First-principles data

Calculations on Mg2Ge3O8 (C2/m) with HSE06 hybrid DFT yield a theoretical minimum direct energy gap of 5.60 eV.

Calculations on K2Ba3Nb2Re2O13 (C2/m) with HSE06 hybrid DFT yield a theoretical minimum direct energy gap of 1.77 eV.

With r2SCAN meta-GGA, we obtain for the lithium niobium oxide Li3NbO3 (Pmn21) a theoretical minimum direct energy gap of 1.70 eV.

Calculations on the lanthanum silver titanium oxide La2AgTiO6 (P21/c) with HSE06 hybrid DFT yield a theoretical minimum direct energy gap of 1.80 eV, a volumetric mass density of 6.44 g cm⁻³ and a ΔE vs. competing phases of 120 meV atom⁻¹.

Calculations on Co2IrO4 (Pbca) with r2SCAN+U yield a theoretical minimum direct energy gap of 0.27 eV.

Calculations on the potassium copper telluride K3Cu5Te4 (P-3m1) with HSE06+D3 yield a theoretical minimum direct energy gap of 1.06 eV and a volumetric mass density of 4.99 g cm⁻³.

Calculations on BaCO3 (R-3c) with r2SCAN meta-GGA yield a theoretical minimum direct energy gap of 4.84 eV.

Calculations on ordered In0.5Al0.5Se (I-42d) with r2SCAN+rVV10 yield a theoretical minimum direct energy gap of 1.90 eV.

Calculations on the nickel zirconium tin oxide NiZrSnO6 (P212121) with r2SCAN+U+rVV10 yield a theoretical minimum direct energy gap of 1.82 eV.

With r2SCAN+rVV10, we obtain for Si2CO2 (R3m) a theoretical minimum direct energy gap of 2.79 eV.

With HSE06 hybrid DFT, we obtain for CrPoI (F-43m) a theoretical minimum direct energy gap of 1.37 eV.

Calculations on the lithium tin sulfide Li2SnS3 (C2/c) with r2SCANh yield a theoretical minimum direct energy gap of 2.47 eV, a volumetric mass density of 3.49 g cm⁻³ and a ΔE vs. competing phases of 13 meV atom⁻¹. When Li2SnS3 (C2/c) is measured, the band gap is 2.38 eV (monoclinic) and the density is 3.507 g/cm³ (monoclinic, X-ray density).

Calculations on Fe2TiO4 (C2/m) with HSE06 hybrid DFT yield a theoretical minimum direct energy gap of 2.46 eV, a volumetric mass density of 4.81 g cm⁻³ and a ΔE vs. competing phases of 12 meV atom⁻¹. When Fe2TiO4 (Fd-3m) is measured, the band gap is 2.12 eV. When Fe2TiO4 (ulvöspinel, Fd-3m) is measured, the density is 4.78 g/cm³ (specific gravity of mineral).

Calculations on Ba4Bi2O9 (P21/c) with HSE06 hybrid DFT yield a theoretical minimum direct energy gap of 1.68 eV.

Calculations on NiAs-type VTe (P63/mmc) with r2SCAN+rVV10 yield a theoretical minimum direct energy gap of 0.52 eV.

Calculations on V4O9(OH) (Aem2) with HSE06 hybrid DFT yield a theoretical minimum direct energy gap of 2.14 eV and a volumetric mass density of 3.09 g cm⁻³.